Calculated properties

the gas-phase dissociative ionization e⁻ + SeH(vinyl) → Se(vinyl) + H⁺ + 2 e⁻ by B2GP-PLYP-D3(BJ)//ωB97X-D3(BJ) (remark: not checked against measurements) => thermochemical threshold energy at 0 K 16.60 eV
gas-phase abstraction TaH3Cp2 + H → TaH2Cp2 + H2 by ωB97M-V//ωB97X-D3(BJ) (remark: this method missed its lab check on activation energies; strong spin-orbit coupling is left out) => activation enthalpy at 298 K (from separated reactants, doublet path) -1.0 kJ/mol